Crystal  Symmetry  Theory  Calculated band gap [eV]
BaAg2PbSi  I4mm  HSE03  0.00